{"compound": "C2N2NiSe2", "space_group": "C2/m", "method": "LDA+U", "maximum local spin moment [μB]": 1.371}
{"compound": "Co5Te6", "space_group": "R-3", "method": "MACE-MPA-0 (machine-learned potential)", "volume per atom [Å^3/atom]": 19}
{"compound": "Ag2SeTe2", "space_group": "P-1", "method": "PBEsol", "a [Å]": 4.108, "b [Å]": 4.136, "unit cell dimension c [Å]": 8.872}
{"compound": "Ir5Ta3", "space_group": "Cmmm", "system": "Ni atom occupying an Ir lattice site (Ni_{Ir}) (site 1 of 3), 1 out of 20", "method": "r²SCAN", "substitutional energy [eV]": 0.7}
{"compound": "TiPd3", "space_group": "I4/mmm", "system": "(100) surface, 5.8 Å film", "method": "r2SCAN+rVV10", "electronic density of states near the Fermi level (within about 0.2 eV) [states/eV per atom]": 0.831}
{"compound": "Al2Ga2NP3", "space_group": "Cm", "system": "(010)-oriented surface, 7.3 Å thick film", "method": "HSE06", "ionization energy [eV]": 6.0}
{"compound": "AlMgZn", "space_group": "P-62m", "system": "Cd atom occupying a Mg lattice site (Cd_{Mg}), 16.7% Cd-doped", "method": "r²SCAN", "a [Å]": 6.786, "unit cell dimension c [Å]": 3.977, "mean distance between the dopant and its 11 nearest neighbours [Å]": 2.992, "relative variation of the volume per atom [%]": 0.585}
{"compound": "Ga3Pd2RhY3", "space_group": "P-62m", "method": "MACE-MPA-0 (machine-learned potential)", "compression modulus [GPa]": 90}
{"compound": "Pd8TiV3", "space_group": "C2/m", "method": "optPBE-vdW", "remark": "doubtful: it includes the strain energy of another functional's geometry", "mixing energy relative to VPd2 and TiPd2 in the Immm structure [meV per atom]": 2.083}
{"compound": "AgBiCa", "space_group": "P6_3mc", "system": "(10-10)-oriented surface, 4.2 Å thick film", "method": "PBEsol", "conduction band minimum below the vacuum level [eV]": 3.6}
{"compound": "In3Ga2P2Sb3", "space_group": "R3m", "system": "(11-20) surface, 8.6 Å film", "method": "PBEsol", "ionization energy [eV]": 4.8}
{"compound": "Mo3Ir", "space_group": "Pm-3n", "system": "Cd substituting for Ir, 1 in 8", "method": "HSE06", "electronic density of states near the Fermi level (within about 0.4 eV) [states/eV per atom]": 0.812}
{"compound": "AgCu8", "space_group": "R-3", "system": "(0001)-oriented surface, 6.3 Å thick film", "method": "SOGGA", "WF [eV]": 4.8}
{"compound": "stannite-type Cu2GeSe4Zn", "system": "In atom occupying a Cu lattice site (In_{Cu}), 1 out of 10", "method": "PBEsol", "theoretical E_LUMO − E_HOMO [eV]": 0.000}
{"compound": "Ga4MgSe6Te2Zn", "space_group": "C2", "method": "vdW-DF-cx", "orientationally averaged effective hole mass (harmonic average) [mₑ]": 0.317}
{"compound": "Cl4OW", "space_group": "I4", "system": "Ta atom occupying a W lattice site (Ta_{W}), 1 out of 5", "method": "rev-vdW-DF2", "substitutional energy [eV]": -0.9}